Calculated properties

Within HSE06 hybrid DFT, the $\mathrm{Sb_{Mg}}$ defect in MgSe$_8$Zn$_7$ in F$\bar{4}$3m (an ordered alloy) is found to have a shortest Sb–Se bond length, q = +3 of 2.52 Å, a Sb dopant offset from the lattice site at q = +3 of 0.02 Å, a shortest Sb–Se bond length, q = +2 of 2.61 Å, a Sb dopant offset from the lattice site at q = +2 of 0.00 Å, a shortest Sb–Se bond length, q = +1 of 2.66 Å and a Sb dopant offset from the lattice site at q = +1 of 0.11 Å.